We ran DFT-r2SCAN on Ag substituting for In (site 1 of 2) in PtPd12In3 (P4/mmm) (1 in 6) and found that its lattice constant a is 3.959 Å, its lattice constant c is 15.97 Å, its mean distance from the doped site to its 12 nearest neighbours is 2.820 Å and its change in volume per atom is -0.380 %. When a substitutional Pt impurity at the Ni site in monoclinic CuAg2NiO4 (P2/m, no. 10) (1 in 4) is calculated with DFT-PBEsol, the lattice constant a is 5.281 Å, the lattice constant b is 2.916 Å, the lattice constant c is 6.302 Å, the mean distance from the doped site to its 6 nearest neighbours is 1.999 Å and the change in volume per atom is 2.769 %. When a slab model of the (001) surface of AuRa2O3 (about 13 Å thick (on the ordered crystal's own axes)) is calculated with DFT-PBEsol, the lattice constant a is 3.854 Å, the lattice constant b is 4.474 Å, the mean distance to the nearest neighbour is 2.298 Å and the height between the outermost atoms is 10.78 Å. We ran DFT-r2SCAN on P substituting for S in V5S4 (I4/m) (1 in 12) and found that its lattice constant a is 8.937 Å, its lattice constant c is 3.169 Å, its mean distance from the doped site to its 6 nearest neighbours is 2.405 Å and its change in volume per atom is 0.203 %. We ran DFT-r2SCAN on a substitutional Nb impurity at the Hf site (site 1 of 2) in rhombohedral Zr2Hf4C5 (R-3m, no. 166) (1 in 12) and found that its lattice constant a is 3.628 Å, its lattice constant c is 42.26 Å, its mean distance from the doped site to its 4 nearest neighbours is 2.116 Å and its change in volume per atom is -0.670 %. We ran DFT-PBEsol on rhombohedral NiRh4 (R-3m, no. 166) and found that its lattice constant a is 2.653 Å, its lattice constant c is 31.95 Å, its density is 12.03 g/cm³, its mean distance to the nearest neighbour is 2.593 Å and its shortest distance between two atoms is 2.553 Å. When Li substituting for Mg in MgAg2TeSe4 (Imma) (1 in 4) is calculated with DFT-r2SCAN, the lattice constant a is 7.917 Å, the lattice constant b is 7.973 Å, the lattice constant c is 11.30 Å, the mean distance from the doped site to its 6 nearest neighbours is 2.818 Å and the change in volume per atom is -0.524 %. We ran DFT-r2SCAN on Ta substituting for Yb in YbAu2 (I4/mmm) (1 in 9) and found that its lattice constant a is 3.689 Å, its lattice constant c is 8.967 Å, its mean distance from the doped site to its 10 nearest neighbours is 2.887 Å and its change in volume per atom is -2.392 %. When a substitutional Pb impurity at the Ta site (next to 5 As, 3 P and 3 Ta) in monoclinic MoTa3As4P4 (Cm, no. 8) (1 in 9) is calculated with DFT-r2SCAN, the lattice constant a is 9.065 Å, the lattice constant b is 3.398 Å, the lattice constant c is 13.47 Å, the mean distance from the doped site to its 11 nearest neighbours is 3.052 Å and the change in volume per atom is 2.466 %. When a (100) film of GeTe (about 12 Å thick) is calculated with DFT-PBEsol, the lattice constant a is 4.179 Å, the lattice constant b is 4.179 Å, the mean distance to the nearest neighbour is 2.751 Å and the height between the outermost atoms is 8.994 Å. When orthorhombic InZnNO (Pca2_1, no. 29) is calculated with DFT-r2SCAN, the lattice constant a is 5.874 Å, the lattice constant b is 6.818 Å and the lattice constant c is 5.463 Å. When tetragonal Al4Ga2PdLa (P4/mmm, no. 123) is calculated with DFT-r2SCAN, the lattice constant a is 4.279 Å and the lattice constant c is 8.224 Å.